DFT results

At the r2SCAN+rVV10 level, a Pca2_1 HfO2 (101) slab in vacuum (8 cation layers) (uncapped film with its in-plane lattice relaxed, polar direction c, areas of the unrelaxed cut, sides named by that cut's polarization) (remark: not checked against measurements; the film left that phase as it relaxed, and what it became depends on the search) shows an effective coordination number in cation layer 1 (counted from the polarization's positive face) of 5.1, an effective coordination number in cation layer 2 (counted from the polarization's positive face) of 6.9, an effective coordination number in cation layer 3 (counted from the polarization's positive face) of 6.7, an effective coordination number in cation layer 4 (counted from the polarization's positive face) of 6.8, an effective coordination number in cation layer 5 (counted from the polarization's positive face) of 6.8 and an effective coordination number in cation layer 6 (counted from the polarization's positive face) of 6.7.
At the r2SCAN+rVV10 level, a Pca2_1 Hf0.5Zr0.5O2 (111) slab in vacuum (5 cation layers) (polar c axis, alternating Hf/Zr planes, 2 × (O → 2 F) per 45 Å² surface cell on each side) (remark: not checked against measurements) shows an effective coordination number in cation layer 1 (counted from the polarization's positive face) of 6.3, an effective coordination number in cation layer 2 (counted from the polarization's positive face) of 6.6, an effective coordination number in cation layer 3 (counted from the polarization's positive face) of 6.6, an effective coordination number in cation layer 4 (counted from the polarization's positive face) of 6.5 and an effective coordination number in cation layer 5 (counted from the polarization's positive face) of 6.0.